[scalar-relativistic MP2] two-atom system of uncharged Cd and La in free space, lowest unrestricted SCF solution located (remark: unlike r2SCAN's): net number of unpaired spins (0.6 Å apart) = 3, net number of unpaired spins (1 Å apart) = 3, net number of unpaired spins (1.5 Å apart) = 1, net number of unpaired spins (1.6 Å apart) = 1, net number of unpaired spins (1.8 Å apart) = 1, net number of unpaired spins (2 Å apart) = 1
[r2SCAN ΔSCF] amorphous multicomponent oxide with In, Ga and Zn cations in a mole ratio of 1:2:1, O atom (neighbours Ga at 1.95 Å (which has 5 O), Ga at 2.09 Å (5 O), In at 2.13 Å (4 O), In at 2.32 Å (6 O); 2.85 Å from the defect) at interstitial H (charge -1; as H on metal; nearest metals In at 1.8 Å, In at 2.6 Å, In at 3.2 Å, In at 3.4 Å and Ga at 3.4 Å) (remark: not checked against measurements; a learned potential made the glass; usually not the lowest form at this charge; without the cell's charged background, about 0.2 eV higher per unit of positive charge): core-level O 1s binding-energy shift (relative to its element's mean in the defect-free film) = -0.16 eV
[DFT (r2SCAN)] an extra K atom in amorphous Ta2N, relaxed from the largest voids, mean over sites (remark: this method missed its lab check; a learned potential made the glass; single hops understate the barrier to diffusion): barrier of the easiest single hop = 2.84 eV, solution energy at the easiest hop's saddle (against bulk K) = 6.12 eV
[DFT (r2SCAN)] amorphous InGaZnO4 (cooled at 3 K/ps), In atom (bonded to 5 O and 1 H; to 6 O without the defect; 2.19 Å from the defect) at an O vacancy holding one H (charge +1; as H on metal; the missing O was bonded to 3 In; nearest metals In at 2.1 Å, In at 2.1 Å, In at 2.2 Å, Zn at 2.9 Å and Ga at 3.4 Å) (remark: not checked against measurements; a learned potential made the glass; without the cell's charged background, about 0.2 eV higher per unit of positive charge; with the core hole its sign may differ): initial-state In 1s binding-energy shift (relative to its element's mean in the defect-free film) = 0.07 eV, initial-state In 1s binding-energy shift (relative to the same atom without the defect) = 0.69 eV
[HSE06+rVV10 on r2SCAN+rVV10 geometries] one Al atom on a suspended 1H-MoS2 monolayer having a single upper-face S vacancy, with 6% biaxial tensile strain (remark: not checked against measurements; from below, a trap on the path costs more to leave; assumes that the spin changes freely): barrier to pass through the sheet from where it lands (from above) = 1.47 eV, barrier to pass through the sheet from where it lands (from below) = 0.45 eV
[HSE06 on r2SCAN+rVV10 geometries] the 180° domain wall on (21-30) in wurtzite GaP, an IDB* with a kink every 2½ cells, whose step moves those kinks (remark: not checked against measurements; small changes of the gap are unreliable): theoretical band gap (of a single domain, on the supercell's k-mesh) = 2.13 eV, theoretical band gap (with the walls, on the supercell's k-mesh) = 2.14 eV, valence band edge relative to a single domain's = -0.03 eV, conduction band edge relative to a single domain's = -0.02 eV
[PBE0-D3(BJ)//ωB97X-D3(BJ)] Cl⁻ + Zr channel in DEA to gaseous ZrCl (remark: not checked against measurements; a ground state's spin is unsure; an atom's spin-orbit lowering may be too small): thermochemical threshold energy at 0 K = 1.49 eV
[transition-state theory on rev-vdW-DF2//r2SCAN+rVV10] amorphous HfO2 with 6.7 OH per nm², reaction Hf(NEtMe)4 → HfC12H32N4(H)* (in which the surface's O-H bond parts, with what it took from the surface in brackets; Hf(NEtMe)4 = tetrakis(ethylmethylamido)hafnium) at a full inhibitor layer of bis(dimethylamino)dimethylsilane (bound by SiMe2(NMe2)2 + H* → SiC4H12N* + C2H7N; 1.7 per nm²), less one molecule per cell,, 1.19 nm² cell, gas at 10 Pa (remark: not checked against measurements; a product has no bond to the surface, and might desorb; crowded by its periodic images; one patch of a glass that a learned potential made; the product can fall back, so it assumes a further step that takes 1 s; with estimated vibrations): log10 of the net rate per site in s⁻¹, ignoring competing reactions (150 °C) = -5.1, log10 of the net rate per site in s⁻¹, ignoring competing reactions (250 °C) = -8.0, log10 of the net rate per site in s⁻¹, ignoring competing reactions (350 °C) = -10.0
[r2SCAN+rVV10] otherwise H-terminated GaN(0001)-(2×2) with N adatoms, reaction CH3* + H* → CH4(g) (recombinative desorption) at an adatom and the nearest rest atom (N-CH3 and Ga-H), slab model with a 1.05 nm² lateral cell: zero-point correction to the reaction energy (to the separated products) = -0.04 eV
[HSE06-D3(BJ)//r2SCAN+rVV10] α-cristobalite SiO2(101) with 4.9 single silanols per nm², reaction O-AlBr2* + H → O-AlBr* + HBr (ligand's removal by a hydrogen atom; following O-H* + AlBr3 → O-AlBr2* + HBr; the grafted Al is bonded to one O and one OH of the surface), 1.63 nm² cell (remark: not checked against measurements; no other adsorption site was searched): adsorption energy before reaction (negative if bound) = -0.02 eV
[LAK + Landauer transport] the C11b MoSi2(110) / 7.1 B atoms per nm² / C11b MoSi2(110) junction, listed from the bottom up, close-packed rows parallel (remark: the same calculation in r2SCAN missed its lab check on sharp joins of pure metals; an idealized interface; sensitive to the cell, as the crystal has few channels; a lower structure may exist): specific resistance = 5.24 fΩ m², mean electron reflection probability = 35.3 %, Landauer conductance per area = 0.06739 ×10¹⁵ S/m²
[LAK on r2SCAN geometries] amorphous multicomponent oxide with In, Ga and Zn cations in a mole ratio of 2:1:2, H atom (neighbours In at 1.91 Å (which has 4 O), In at 1.93 Å (5 O); nearest O at 2.64 and 2.80 Å) at an O vacancy holding one H (charge 0; as H on metal; the missing O was bonded to 3 In and 1 Ga; nearest metals Ga at 1.8 Å, In at 2.4 Å, In at 2.5 Å, In at 2.6 Å and Ga at 3.4 Å) (remark: a learned potential made the glass; it may ionize in a larger cell; this form is never the stable one in HSE06): net s spin on the atom (in its PAW sphere) = 0.024 electrons
[harmonic transition-state theory on r2SCAN+rVV10//rev-vdW-DF2] BH2F(ads) → BHF(ads) + H(ads) on the Mo(321) surface (remark: the same calculation in rev-vdW-DF2 missed its lab check on barriers): log10 of the forward rate constant in s⁻¹ (200 °C) = 13.0, log10 of the forward rate constant in s⁻¹ (300 °C) = 13.1, log10 of the forward rate constant in s⁻¹ (400 °C) = 13.1, log10 of the backward rate constant in s⁻¹ (300 °C, per site at unit coverages) = 6.5, log10 of the reaction probability per collision from the gas (300 °C) = 0.0
[rev-vdW-DF2//r2SCAN+rVV10] hydroxylated (-111) surface of monoclinic ZrO2, with 4.5 bridging OH groups per nm², MoCl5 adsorbed on a full inhibitor layer of bis(dimethylamino)dimethylsilane (bound by SiMe2(NMe2)2 + H* → SiC4H12N* + C2H7N; 2.3 per nm²), less one molecule per cell,, 1.33 nm² of surface per supercell (remark: not checked against measurements; includes a rearrangement of the surface): molecular adsorption energy (negative if bound) = -3.08 eV
[DFT-PBEsol] cubic Al (Fm-3m), randomly distributed H interstitials, c = 12.0/100 per lattice site: typical distance from H to the nearest H = 3.08 Å, typical distance from H to the nearest Al = 1.86 Å, typical distance from Al to the nearest Al = 2.78 Å
[TASK] H_i near the SiO2/GaN interfaces (polar faces of GaN), depth 4.8 Å in GaN from interface 2 (N-polar (000-1) GaN/SiO2), q = +1: bonded to 1 N, q = -1: bonded to 3 Ga (remark: one site in one model; one charge is only metastable; the same calculation in HSE06 missed its lab check): transition level above valence band of GaN (+1/0) = 3.53 eV
[RPBE-D3//r2SCAN+rVV10] F2 adsorbed on single-layer WSe2 without a substrate, coverage 0.66 per nm², reacted: split into 2 × F (on Se), 1 F-F bond opened (remark: not checked against measurements): reactive adsorption energy from the gas (negative if exothermic) = -1.72 eV
[ωB97M(2)//PBE0-D3(BJ)] gas-phase reaction TiF4(AsH3) → TiF4 + AsH3 (remark: not checked against measurements): bond dissociation enthalpy at 298 K = 12.9 kJ/mol
[ωB97X-D3(BJ)] gaseous WH(CH3O)Cp2: dipole moment = 2.31 D
[transition-state theory on rev-vdW-DF2 with r2SCAN+rVV10's prefactor] one adsorbed Cu atom on the bare (110) surface of GaAs (remark: the same calculation in r2SCAN+rVV10 missed its lab check on barriers; the adatom is metastable, as it's lower once it enters or rearranges the surface; only a scale, as the barrier is under 3 kT): rate per path of hopping in the easiest direction (100 °C) = 1.8e+11 s⁻¹, rate per path of hopping in the easiest direction (250 °C) = 3.7e+11 s⁻¹, rate per path of hopping in the easiest direction (400 °C) = 5.6e+11 s⁻¹
[RPBE + a wind-force scattering model] cubic Ag (Fm-3m), hop of a single Hf impurity into an adjacent Ag vacancy, d = 2.9 Å, Δ(x, y, z) = (0, 0.5, 0.5) in fractional coordinates (remark: the same calculation in r2SCAN missed its lab check): electron-wind coefficient K, the wind's effective charge times the resistivity (negative if pushed along the electron flow) (current along the jump) = -513 μΩ cm
[r2SCAN ΔSCF on r2SCAN+rVV10 geometries] bare, unpassivated (0001) surface of the α polymorph of Al2O3, Cl atom (bonded to Al of the surface) of reacted SiCl4 (split into Cl3Si (on Al and O) and Cl (on Al)), adsorbed at an areal density of 0.73/nm² (remark: not checked against measurements; other products may be lower): core-level Cl 2p3/2 binding-energy shift (relative to Cl bonded to Si in gaseous SiCl4) = -3.86 eV, initial-state part of the Cl 2p3/2 shift (relative to Cl bonded to Si in gaseous SiCl4) = -3.10 eV, final-state (screening) part of the Cl 2p3/2 shift (relative to Cl bonded to Si in gaseous SiCl4) = -0.76 eV
[DFT (r2SCAN)] cubic O3SrTi (Pm-3m), cubic perovskite structure, in tension along [100], other stresses relaxed (remark: in r2SCAN the structure is unstable, or nearly so, even before it's strained): transverse strain (along [010], at 30% tensile strain) = -4.0 %
[hybrid DFT (HSE06)] InP, phosphorus vacancy, charge +2, spin 1/2, about C3v symmetry, nucleus: P with 4 In at 2.51 to 2.59 Å, 5.05 Å from the atom with the most spin, mean of 3 alike (remark: this charge is never the stable one; the isotropic part lacks core polarization): isotropic ³¹P hyperfine coupling a = 3.65 MHz, axial ³¹P hyperfine coupling b (A∥ = a + 2b) = 5.27 MHz